Formula, Symmetry, Method, Result
InHCl, I4/mmm, r2SCAN+rVV10 shifted to the HSE06 gap, ordinary index no at 589 nm (E ⊥ c) 2.21; real part of the refractive index for E ∥ c at 589 nm 2.16
monoclinic C3 Cr4 Ge3 Y2, C2/c, DFT-r2SCAN, calculated band gap Eg 0.00 eV
hexagonal As2 Ba2 O1 Zn2, P6_3/mmc, DFT-r2SCAN, electric field gradient (EFG) Vzz at zinc nuclei -0.107 ×10²¹ V/m²; η of the EFG at Zn 0.00; abs(CQ) for Zn 0.317 MHz; Zn NQR frequency ν_NQR (highest line) 0.095 MHz; electric field gradient (EFG) Vzz at arsenic nuclei -14.6 ×10²¹ V/m²; η of the EFG at As 0.00
Mg4Ni3Pd, R-3m, DFT-r2SCAN, local magnetic moment on Pd 0.06 μ_B
monoclinic Ag2 Ga2 S1 Te3, C2, r2SCAN+rVV10, rigidity modulus 17.1 GPa; Young's modulus 46.1 GPa; Poisson's ratio 0.34; volumetric mass density 5.79 g/cm^3; bulk modulus under hydrostatic loading 48.6 GPa; universal anisotropy index A^U 1.0
BaCo10As6, Pnma, DFT-r2SCAN, number of electrons in occupied 5p states per Ba atom 6.0; Ba 5p-band center vs. EF (occupied states) -13.49 eV; number of electrons in occupied 3d states per Co atom 7.9; Co 3d-band center vs. EF (occupied states) -2.12 eV; number of electrons in occupied 4s states per As atom 1.6; As 4s-band center vs. EF (occupied states) -12.20 eV
trigonal Ac1 Cr2 K1 O8, P-3m1, DFT-r2SCAN, effective mass of conduction electrons within the a–b plane 2.8 m_e; conduction-band effective mass along c 22 m_e
SrTeO3, P21/c, GW (G₀W₀@r2SCAN), calculated band gap Eg 5.99 eV
monoclinic Rb3 S6 Sc1 Y2, C2/m, r2SCAN+rVV10, electron effective mass along b 0.57 m_e; electron effective mass at 5° from the a axis 0.59 m_e; me* (5° from c*) 0.81 m_e
Cu2NiTe3, P21/m, r2SCAN+rVV10, shortest Ni–Te bond length 2.47 Å; shortest Cu–Te bond length 2.55 Å
CrMn3Rh12, P4/mmm, DFT-r2SCAN, local magnetic moment on Cr -2.41 μ_B
CsV2TeO8, P-3, DFT-r2SCAN, abs(CQ) for V 1.67 MHz; V NQR frequency ν_NQR (highest line) 0.358 MHz; electric field gradient (EFG) Vzz at tellurium nuclei 0.41 ×10²¹ V/m²; η of the EFG at Te 0.00